Calculated properties

cubic Th2TiWN6 (Fm-3m, cubic) / DFT-r2SCAN / density: 10.45 g/cm³ / energy relative to competing phases: 169 meV/atom / cohesive energy of the solid: 6.72 eV/atom